{"compound": "gas-phase protolysis Ta((CH3)3CN)(N(CH3)2)3 + H2O2 → Ta((CH3)3CN)(N(CH3)2)2(OOH) + HN(CH3)2", "method": "ωB97M-V//ωB97X-D3(BJ)", "remark": "this method missed its lab check on activation energies; part of the path wasn't followed, so the barrier may be higher", "activation enthalpy at 298 K (from separated reactants, singlet path) [kJ/mol]": -38.2}
{"compound": "boron nitride (BN)", "space_group": "F-43m, cubic", "system": "N_B, charge -1, spin 1/2, about Cs symmetry, nucleus: N with 3 B at 1.48 to 1.51 Å, with the most spin", "method": "HSE06", "isotropic ¹⁴N hyperfine coupling a [MHz]": 70.9, "axial ¹⁴N hyperfine coupling b (A∥ = a + 2b) [MHz]": 23.8, "quadrupole coupling eQVzz/h of ¹⁴N [MHz]": -0.52, "field-gradient asymmetry η": 0.47, "net spin on the atom (in its Voronoi cell) [electrons]": 0.405, "net s spin on the atom (in its PAW sphere) [electrons]": 0.028}
{"compound": "GaN(10-10) with every surface Ga capped by one NH2 and every surface N by one H", "system": "reaction N-H* + Ti(NMe2)4 → N-Ti(NMe2)3* + HNMe2 (first ligand exchange), 0.99 nm² cell", "method": "r2SCAN+rVV10", "highest occupied level of the slab (after the step, with any gaseous product gone, relative to vacuum) [eV]": -4.51, "lowest unoccupied level of the slab (after the step, with any gaseous product gone, relative to vacuum) [eV]": -2.32, "change in the cell's outward dipole (after the step, with any gaseous product gone, from the surface before the step) [e Å]": 0.11}
{"compound": "AlHCl(ads) → AlH(ads) + Cl(ads) on RuAl(110) with mixed Al/Ru termination", "method": "harmonic transition-state theory on r2SCAN+rVV10//rev-vdW-DF2", "remark": "the same calculation in rev-vdW-DF2 missed its lab check on barriers; the slab's lower magnetic state isn't used", "log10 of the forward rate constant in s⁻¹ (200 °C)": 3.0, "log10 of the forward rate constant in s⁻¹ (300 °C)": 4.7, "log10 of the forward rate constant in s⁻¹ (400 °C)": 5.8, "log10 of the backward rate constant in s⁻¹ (300 °C, per site at unit coverages)": 11.1}
{"compound": "solute Ni at the Mo(110)/bcc-Ta(110) CSL heterointerface", "system": "one solute atom per 0.63 nm², matched at 9:8 surface cells, rotated by 19.5°, Ta strained by 1.1% and 1.1%", "method": "r2SCAN", "remark": "not checked against measurements; an idealized interface, with no sites tried inside the Ta; an atom of the conductor has entered the other material", "free-surface segregation energy from a substitutional site in bulk Mo (negative if bound) (solute on the Mo fracture surface) [eV]": -1.66}
{"compound": "4H-silicon carbide", "system": "Sc-for-Si substitution neighboring a vanadium-for-Si substitution, on the quasi-cubic site of Si and the quasi-cubic site of Si, net spin 1 μB at charge -1 and 2 μB at charge -2", "method": "DD-r2SCAN + one-dimensional multiphonon theory with HSE06 coupling", "remark": "the pair isn't bound at some charges; such values missed their lab check badly, and real capture can be far faster", "direct multiphonon capture cross-section at 300 K (electron capture at charge -1) [cm²]": 3e-18}
{"compound": "carbon substituting for oxygen together with added fluorine near the amorphous SiO2/amorphous InGaZnO4 interface", "system": "1.7 Å into the amorphous InGaZnO4 from interface 1", "method": "TASK", "remark": "one site in one model; a metastable level in HSE06; the glass itself may hold the carrier; the passivant doesn't stay bonded at the defect; includes a wider rearrangement of the stack; the same calculation in HSE06 missed its lab check", "transition level above valence band of amorphous InGaZnO4 (0/-1) [eV]": 1.98}
{"compound": "a-InGaZnO4", "system": "reaction Zn-O + H2 → Zn-H + H-O of one molecule with one Zn-O bond, at one 1.97 Å bond picked for a low transition state, with the attacked Zn bonded to 4 O, and the leaving O to 2 Zn and 2 In at angles of 84°, 113° and 166° to the bond", "method": "r2SCAN+rVV10", "remark": "not checked against measurements; a learned potential made the glass; the search is unsure in glasses with a metal", "energy of the molecule beside the bond before it reacts (relative to the free gas and the empty glass) [eV]": 0.15}
{"compound": "SiO2 (amorphous) with 2.1 × 10¹⁴ OSiMe3/cm² and 2.1 × 10¹⁴ OH/cm²", "system": "etch step (*O)3Si(OH) + HF(g) + NH3(g) → (*O)3SiF + H2O(g) + NH3(g) (HF replacing OH, with NH3 as the proton's relay), at the Si that starts bonded to O at 1.60, O at 1.61, O at 1.62 and O at 1.65 Å, whose 1.62 Å bond breaks, 1.45 nm² cell", "method": "HSE06-D3(BJ)//r2SCAN+rVV10 with a ωB97M-V cluster correction", "remark": "not checked against measurements; one patch of a glass that a learned potential made; one site of one small amorphous model", "reaction energy (from the separated reactants to the separated products) [eV]": -0.09, "reaction energy (from the separated reactants to the adsorbed products, before desorption) [eV]": -1.21, "desorption energy of both gaseous products [eV]": 1.13}
{"compound": "(100) germanium with a 2×1 dimer reconstruction and every dimer atom singly F-terminated", "system": "etch step (*Ge)2GeF2 + HCl(g) → (*Ge)GeClF2 + *GeH (HCl breaking the Ge-Ge back bond; once the site has reacted with 1 F2), 1.28 nm² cell", "method": "r2SCAN+rVV10", "remark": "its k-points omit Γ, so the gap may be too wide", "highest occupied level of the slab (before the step, relative to vacuum) [eV]": -7.32, "lowest unoccupied level of the slab (before the step, relative to vacuum) [eV]": -5.97}
{"compound": "polar orthorhombic (Pca21) ZrO2 with Sr on 6.25% of the cation sites and compensating vacancies on 3.12% of the O sites", "system": "clamped to the polar phase's (001) plane at +2% biaxial strain, in its own lowest orientation, one quasi-random Zr30Sr2O62 cell", "method": "r2SCAN+rVV10", "volume per cation site [Å³]": 35.00, "mean in-plane stress (positive if tensile) [GPa]": 4.3}
{"compound": "otherwise clean GaSb(110) surface", "system": "reaction SH* → S* + H* (decomposition of an adsorbed fragment; the group's H moves to a surface Sb atom that is three or more bonds from its site, and its S atom bonds to a surface Sb atom that is bonded to its site) at two bonded surface atoms (Ga-SH and Sb-H), 1.58 nm² cell", "method": "r2SCAN+rVV10", "remark": "not checked against measurements", "reaction energy [eV]": 1.73, "reaction energy (to the product, at the best site found) [eV]": 0.62}
{"compound": "gas-phase dissociation Hf(SiH3)(NMe2)3⁻ → Hf(NMe2)3⁻ + SiH3", "method": "ωB97M-V//ωB97X-D3(BJ)", "remark": "not checked against measurements; the ion is at best metastable; a dipole-bound anion wouldn't show in this basis", "dissociation energy at 0 K [eV]": 2.87}
{"compound": "Ga-Zn-O in the amorphous phase (Ga:Zn at. ratio 5:1)", "system": "O atom (bonded to 3 Ga; 3.59 Å from the defect) at an O vacancy holding two H (charge +2; as one H on metal and a hydroxyl; the missing O was bonded to 3 Ga; nearest metals Ga at 1.9 Å, Ga at 2.0 Å, Ga at 2.1 Å, Zn at 3.0 Å and Ga at 3.1 Å)", "method": "r2SCAN", "remark": "such values missed their lab check; a learned potential made the glass", "quadrupole coupling C_Q of ¹⁷O [MHz]": 5.52, "field-gradient asymmetry η": 0.71}
{"compound": "interstitial-type Zn defect near the boundary of non-crystalline Al2O3 on non-crystalline InGaZn4O7", "system": "5.5 Å into the amorphous Al2O3 from interface 1, bonded to 4 O at charge +2, Fermi level at the VBM of amorphous InGaZn4O7, against hcp Zn", "method": "HSE06", "remark": "one site in one model; includes a wider rearrangement of the stack; the defect moves or rebonds away from this site; not converged with the cell's size; a hybrid's energy for a metal is a doubtful reference; not checked against measurements", "formation energy (charge +2) [eV]": -4.89}
{"compound": "Nb at the Σ11 (113)[1-10] symmetric tilt grain boundary of fcc Cu", "system": "substituting for Cu 2.2 Å from the boundary plane, one solute atom per 0.85 nm²", "method": "r2SCAN", "remark": "this method missed its lab check", "segregation energy from a substitutional site in bulk Cu (negative if bound) [eV]": -0.15}